Compound, Symmetry, Theory, Bulk modulus [GPa]
Ta2V4O9, P-1, r2SCAN+U, 164